Within hybrid DFT (HSE06), Rb2CaBr4 [I4/mmm, no. 139] is found to have a calculated band gap of 5.33 eV.
Within HSEsol, beta-CsBiS2 [P2_1/c, no. 14] is found to have a formation energy of -0.81 eV per atom.
LiMgGaF6 [P-31c, no. 163] was studied in DFT-PBE, where its volume equals 10.8 Å³ per atom.
PbCu2F6 [C2, no. 5] was studied in DFT (r2SCAN), where its volume equals 14.1 Å³ per atom.
Within DFT-PBE, CsTe [Pnma, no. 62] is found to have a volume of 53.5 Å³ per atom.
Within r²SCAN+D4, NH4Cl5 [Imm2, no. 44] is found to have a formation energy of -0.46 eV per atom.
Zr6BeAs2 [P-62m, no. 189] was studied in DFT (r2SCAN), where its density equals 6.70 g/cm³, its energy above competing phases equals -6 meV/atom, its cohesive energy equals 5.63 eV/atom and its states at Fermi level equals 0.51 per eV per atom.
CsAuTe [Pmma] was studied in r²SCAN+rVV10, where its density equals 6.51 g/cm³, its energy above competing phases equals -56 meV/atom and its cohesive energy equals 3.16 eV/atom.